{"formula": "Sn single atom on pristine 1H-phase MoTe2 monolayer, free-standing", "xc": "RPBE on r2SCAN+rVV10 geometries", "remark": "the same calculation in r2SCAN+rVV10 missed its lab check; the top is a crossing of two electronic states", "transition-state energy for penetration relative to the free atom [eV]": 1.83}